Sc₃GaB₅Al₃N₁₂ in P31m
functional: PBEsol
E_f: -0.9 eV atom⁻¹

Co₃NiGeSi₃ in Pm
functional: LDA
E_f: -0.5 eV atom⁻¹